DFT results

Li substituting for Zn in ZnCu6 in R-3, no. 148 (1 of 4 replaced) was studied in r²SCAN, where its unit cell dimension a equals 6.741 Å, its c lattice constant equals 6.225 Å, its mean dopant–neighbour distance over the 12 closest atoms equals 2.549 Å and its relative change in mean atomic volume equals -0.379 %. Within EV93, Nb3Al4C6 in R-3m, no. 166 is found to have a near-Fermi-level density of states (DOS, window half-width ≈ 0.4 eV) of 0.248 states/eV per atom. The (101) surface of Pd2Ge in I4/mmm (13.3 Å film) was studied in HSE, where its calculated VBM–CBM gap equals 0.0 eV. the (100) ordered Hf0.5Ti0.5NiSi surface in Pmn21, no. 31 (5.5 Å thick) was studied in r²SCAN, where its specific surface energy equals 2.6 J/m2.